DFT results

Calculations on a regular Si-O bond near the interface of SiO2 on Si0.75Ge0.25(001) strained to Si (0.6 Å into the Si0.75Ge0.25 from interface 1, total charge 0, reaction: Si-O + H2 → Si-H + H-O) with r2SCAN (remark: one path at one site in one model; not checked against measurements) yield a TS energy referenced to the separated reactants, neutral site and gas-phase H2 of 2.57 eV and a FS energy referenced to the separated reactants, neutral site and gas-phase H2 of 1.97 eV.
With RPBE, we obtain for missing O atom near the interface of amorphous HfO2 with amorphous InGa3Zn2O8 (0.2 Å into the amorphous HfO2 from interface 1, total charge 0, reaction: the O vacancy + H2 → 2 H on its cations) (remark: one path at one site in one model; not checked against measurements) a TS energy referenced to the separated reactants, neutral site and gas-phase H2 of 1.81 eV.
Calculations on a regular Si-N bond near the interface of nitrided SiO2 on Si(001) (1.5 Å into the amorphous SiO2 from interface 1, total charge 0, reaction: Si-N + H2 → Si-H + H-N) with RPBE (remark: one path at one site in one model; may include a change elsewhere in the stack; not checked against measurements) yield a TS energy referenced to the separated reactants, neutral site and gas-phase H2 of 2.60 eV and a FS energy referenced to the separated reactants, neutral site and gas-phase H2 of 0.87 eV.
Calculations on an S vacancy near the interface of amorphous Al2O3 on monolayer MoS2 (1.5 Å into the monolayer MoS2 from interface 1, total charge 0, reaction: the S vacancy + H2 → 2 H on its cations) with r2SCAN+rVV10 (remark: one path at one site in one model; a lower spin state wasn't relaxed; not checked against measurements) yield a TS energy referenced to the separated reactants, neutral site and gas-phase H2 of 0.68 eV.
Calculations on an S vacancy near the interface of h-BN on monolayer MoS2 (1.5 Å into the monolayer MoS2 from interface 1, total charge 0, reaction: the S vacancy + H2 → 2 H on its cations) with HSE06+D3(BJ) (remark: one path at one site in one model; may include a change elsewhere in the stack; a lower spin state wasn't relaxed; not checked against measurements) yield a TS energy referenced to the separated reactants, neutral site and gas-phase H2 of 0.52 eV.
With HSE06+D3(BJ), we obtain for an S vacancy near the interface of amorphous SiO2 on monolayer MoS2 (1.5 Å into the monolayer MoS2 from interface 1, total charge 0, reaction: the S vacancy + H2 → 2 H on its cations) (remark: one path at one site in one model; a higher saddle may be missing; a lower spin state wasn't relaxed; not checked against measurements) a TS energy referenced to the separated reactants, neutral site and gas-phase H2 of 0.50 eV.
Calculations on a regular Si-O bond near the interface of SiO2 on the polar faces of GaN (1.3 Å into the amorphous SiO2 from interface 1, the Ga face, (0001), of GaN against SiO2, total charge 0, reaction: among the atoms of Si-O + H2, a step that breaks Ga-O and H-H and forms Ga-H and O-H) with HSE06 (remark: one path at one site in one model; a more direct path may be much lower; not checked against measurements) yield a TS energy referenced to the separated reactants, neutral site and gas-phase H2 of 2.63 eV.
With r2SCAN+rVV10, we obtain for missing O atom near the interface of amorphous HfO2 with amorphous SiO2 (2.0 Å into the amorphous HfO2 from interface 1, total charge 0, reaction: among the atoms of the O vacancy + H2, a step that breaks Hf-H, Hf-O, Hf-H, Hf-O, Hf-O and Hf-H and forms Hf-O, Hf-H, Hf-O, Hf-O, Hf-O, Hf-O, Hf-H, Hf-H and O-Si) (remark: one path at one site in one model; a more direct path may be much lower; may include a change elsewhere in the stack; a doubtful saddle; no saddle lies above both ends; not checked against measurements) a TS energy referenced to the separated reactants, neutral site and gas-phase H2 of 0.08 eV.
With RPBE, we obtain for V_O near the interface of an amorphous Al2O3 layer on bixbyite In2O3(001) (4.7 Å into the bixbyite In2O3 from interface 1, total charge 0, reaction: the O vacancy + H2 → 2 H on its cations) (remark: one path at one site in one model; an end point may not be fully relaxed; not checked against measurements) a TS energy referenced to the separated reactants, neutral site and gas-phase H2 of 2.31 eV and a FS energy referenced to the separated reactants, neutral site and gas-phase H2 of 1.16 eV.
With HSE06, we obtain for missing O atom near the interface of amorphous HfO2 with amorphous Al2O3 (0.9 Å into the amorphous HfO2 from interface 1, total charge 0, reaction: among the atoms of the O vacancy + H2, a step that breaks Hf-H, Hf-H and Al-H and forms Hf-H, Hf-H and Al-H) (remark: one path at one site in one model; a more direct path may be much lower; not checked against measurements) a TS energy referenced to the separated reactants, neutral site and gas-phase H2 of 0.98 eV.
With r2SCAN, we obtain for V_O near the interface of SiO2 on Si0.5Ge0.5(001), Si0.5Ge0.5 lattice-matched in plane to Si (0.9 Å into the Si0.5Ge0.5 from interface 1, total charge 0, reaction: Si-Si + H2 → Si-H + H-Si) (remark: one path at one site in one model; not checked against measurements) a TS energy referenced to the separated reactants, neutral site and gas-phase H2 of 1.58 eV and a FS energy referenced to the separated reactants, neutral site and gas-phase H2 of -0.47 eV.
Calculations on V_O defect in the interface region of HfO2 on Si(001) (0.3 Å into the amorphous HfO2 from interface 1, the upper (001) face of Si against HfO2, total charge 0, reaction: among the atoms of the O vacancy + H2, a step that breaks Si-H, Si-H and O-Hf and forms Si-H and Si-H) with RPBE (remark: one path at one site in one model; a more direct path may be much lower; not checked against measurements) yield a TS energy referenced to the separated reactants, neutral site and gas-phase H2 of 1.40 eV.
With RPBE, we obtain for regular Hf–O bond near the interface between amorphous In3GaZn2O8 and amorphous HfO2 on top of it (1.7 Å into the amorphous HfO2 from interface 1, total charge 0, reaction: among the atoms of Hf-O + H2, a step that breaks Zn-O and H-H and forms In-H, Zn-O and O-H) (remark: one path at one site in one model; a more direct path may be much lower; not checked against measurements) a TS energy referenced to the separated reactants, neutral site and gas-phase H2 of 1.11 eV.
Calculations on missing O atom near the interface of amorphous HfO2 with amorphous InGaZnO4 (6.7 Å into the amorphous InGaZnO4 from interface 2, total charge 0, reaction: the O vacancy + H2 → 2 H on its cations) with RPBE (remark: one path at one site in one model; may include a change elsewhere in the stack; not checked against measurements) yield a TS energy referenced to the separated reactants, neutral site and gas-phase H2 of 1.84 eV.
Calculations on regular Ga–O bond near the interface between amorphous InGaZnO4 and amorphous Al2O3 on top of it (2.3 Å into the amorphous InGaZnO4 from interface 1, total charge 0, reaction: among the atoms of Ga-O + H2, a step that breaks Ga-O, In-O, In-O, In-O, Zn-O, Zn-O, Zn-O, O-Al and H-H and forms In-O, In-O, Zn-O, Zn-H, Zn-O, O-H and O-Al) with RPBE (remark: one path at one site in one model; a more direct path may be much lower; may include a change elsewhere in the stack; not checked against measurements) yield a TS energy referenced to the separated reactants, neutral site and gas-phase H2 of 2.05 eV.
With r2SCAN, we obtain for an O vacancy near the interface of amorphous SiO2 on amorphous InGaZnO4 (model 2) (0.5 Å into the amorphous InGaZnO4 from interface 2, total charge 0, reaction: among the atoms of the O vacancy + H2, a step that breaks In-Si, Zn-O and H-H and forms In-O, In-O, In-O, In-H, Zn-O, Zn-O and Si-H) (remark: one path at one site in one model; a more direct path may be much lower; not checked against measurements) a TS energy referenced to the separated reactants, neutral site and gas-phase H2 of 1.51 eV.
With RPBE, we obtain for missing O atom near the interface of amorphous HfO2 with amorphous InGaZn4O7 (0.9 Å into the amorphous InGaZn4O7 from interface 2, total charge 0, reaction: the O vacancy + H2 → 2 H on its cations) (remark: one path at one site in one model; more than one step, with one saddle converged; not checked against measurements) a TS energy referenced to the separated reactants, neutral site and gas-phase H2 of 1.60 eV.
With HSE06, we obtain for a single O vacancy in the near-interface region of an amorphous Al2O3/(-201)-oriented β-Ga2O3 structure (6.0 Å into the β-Ga2O3 from interface 1, total charge 0, reaction: the O vacancy + H2 → 2 H on its cations) (remark: one path at one site in one model; the H2 is bound to the site; not checked against measurements) a TS energy referenced to the separated reactants, neutral site and gas-phase H2 of 2.74 eV and a FS energy referenced to the separated reactants, neutral site and gas-phase H2 of 0.90 eV.
With RPBE, we obtain for an O vacancy near the interface of Al2O3 on Al0.25Ga0.75N(0001) (0.8 Å into the amorphous Al2O3 from interface 1, the Ga face, (0001), of Al0.25Ga0.75N against Al2O3, total charge 0, reaction: the O vacancy + H2 → 2 H on its cations) (remark: one path at one site in one model; an end point may not be fully relaxed; more than one step, with one saddle converged; not checked against measurements) a TS energy referenced to the separated reactants, neutral site and gas-phase H2 of 2.03 eV.
Calculations on missing O atom near the interface of amorphous HfO2 with amorphous In2O3 (1.6 Å into the amorphous In2O3 from interface 2, total charge 0, reaction: the O vacancy + H2 → 2 H on its cations) with HISS (remark: one path at one site in one model; may include a change elsewhere in the stack; not checked against measurements) yield a TS energy referenced to the separated reactants, neutral site and gas-phase H2 of 1.62 eV and a FS energy referenced to the separated reactants, neutral site and gas-phase H2 of 0.54 eV.
Calculations on an O vacancy near the interface of orthorhombic Hf0.5Zr0.5O2(100) on amorphous SiO2 (0.3 Å into the orthorhombic Hf0.5Zr0.5O2 from interface 1, total charge 0, reaction: the O vacancy + H2 → 2 H on its cations) with HSE06 (remark: one path at one site in one model; the bonds that change differ from those named; not checked against measurements) yield a TS energy referenced to the separated reactants, neutral site and gas-phase H2 of 1.47 eV and a FS energy referenced to the separated reactants, neutral site and gas-phase H2 of -0.25 eV.
With HSE06, we obtain for a regular Al-O bond near the interface of Al2O3 on GaN(0001) (1.6 Å into the amorphous Al2O3 from interface 1, the Ga face, (0001), of GaN against Al2O3, total charge 0, reaction: among the atoms of Al-O + H2, a step that breaks Ga-O, O-Al and H-H and forms Ga-H and O-H) (remark: one path at one site in one model; a more direct path may be much lower; not checked against measurements) a TS energy referenced to the separated reactants, neutral site and gas-phase H2 of 1.76 eV.
Calculations on V_O near the interface of HfO2/SiO2 on Si0.75Ge0.25(001) pseudomorphically strained to Si (2.6 Å into the amorphous SiO2 from interface 1, the upper (001) face of Si0.75Ge0.25 against SiO2, total charge 0, reaction: among the atoms of Si-Si + H2, a step that breaks H-H and forms Hf-O, Si-H and Si-H) with RPBE (remark: one path at one site in one model; a more direct path may be much lower; not checked against measurements) yield a TS energy referenced to the separated reactants, neutral site and gas-phase H2 of 2.00 eV.
With r2SCAN+rVV10, we obtain for an S vacancy near the interface of amorphous HfO2 on monolayer MoS2 (1.5 Å into the monolayer MoS2 from interface 1, total charge 0, reaction: the S vacancy + H2 → 2 H on its cations) (remark: one path at one site in one model; a lower spin state wasn't relaxed; not checked against measurements) a TS energy referenced to the separated reactants, neutral site and gas-phase H2 of 0.57 eV.
With HISS, we obtain for an O vacancy near the interface of amorphous ZrO2 on amorphous SiO2 (0.3 Å into the amorphous ZrO2 from interface 1, total charge 0, reaction: the O vacancy + H2 → 2 H on its cations) (remark: one path at one site in one model; the H2 is bound to the site; not checked against measurements) a TS energy referenced to the separated reactants, neutral site and gas-phase H2 of 0.72 eV and a FS energy referenced to the separated reactants, neutral site and gas-phase H2 of -0.77 eV.
Calculations on V_O defect in the interface region of Al2O3 on Ge(001) (0.4 Å into the amorphous Al2O3 from interface 1, the upper (001) face of Ge against Al2O3, total charge 0, reaction: among the atoms of the O vacancy + H2, a step that breaks Ge-H, Ge-H and Al-O and forms Ge-H, Ge-H, Ge-O, O-Al, Al-O and Al-H) with r2SCAN (remark: one path at one site in one model; a more direct path may be much lower; not checked against measurements) yield a TS energy referenced to the separated reactants, neutral site and gas-phase H2 of 1.68 eV.
Calculations on a regular Al-O bond near the interface of Al2O3 on cation-terminated In0.5Ga0.5As(001) (1.3 Å into the amorphous Al2O3 from interface 1, the upper cation-terminated (001) face of In0.5Ga0.5As against Al2O3, total charge 0, reaction: among the atoms of Al-O + H2, a step that breaks Ga-O, O-Al, O-Al and H-H and forms Ga-H, In-O and O-H) with HISS (remark: one path at one site in one model; a more direct path may be much lower; not checked against measurements) yield a TS energy referenced to the separated reactants, neutral site and gas-phase H2 of 2.27 eV.
Calculations on V_O defect in the interface region of Si4O5N2 on Si(001) (4.7 Å into the amorphous Si4O5N2 from interface 1, total charge 0, reaction: among the atoms of Si-Si + H2, a step that breaks H-H and forms Si-H and Si-H) with HISS (remark: one path at one site in one model; a more direct path may be much lower; may include a change elsewhere in the stack; not checked against measurements) yield a TS energy referenced to the separated reactants, neutral site and gas-phase H2 of 1.29 eV.
With r2SCAN, we obtain for an O vacancy near the interface of amorphous Al2O3 on amorphous InGa3Zn2O8 (0.7 Å into the amorphous Al2O3 from interface 1, total charge 0, reaction: the O vacancy + H2 → 2 H on its cations) (remark: one path at one site in one model; not checked against measurements) a TS energy referenced to the separated reactants, neutral site and gas-phase H2 of 1.27 eV and a FS energy referenced to the separated reactants, neutral site and gas-phase H2 of -0.85 eV.